When monoclinic Hf₄CN₃ (space group No. 12) (C2/m site ordering, fraction of unlike pairs = 42%) is calculated with SCAN (remark: doubtful: it includes the strain energy of another functional's geometry), the energy per atom referenced to the C2/m-ordered phase with 46% unlike pairs is 6.786 meV atom⁻¹.
We ran PBEsol on tetragonal Sc₃InN₄ (space group No. 139) and found that its energy per atom referenced to the C2/m-ordered phase with 46% unlike pairs is 11.79 meV atom⁻¹.